Cs$_{2}$NiN$_{4}$O$_{12}$ (space group P$\bar{1}$), (001) surface plane, top layer CsO, then O by r2SCAN+U → surface relaxation Δz of the outer Cs atoms (relative to the slab center, outward positive) -0.16 Å, surface relaxation Δz of the outer O atoms (relative to the slab center, outward positive) -0.07 Å
AgLaOTe (space group P4/nmm), self-localized hole by DFT (r2SCAN) (remark: no self-trapped carrier was found) → E$_{ST}$ 0.00 eV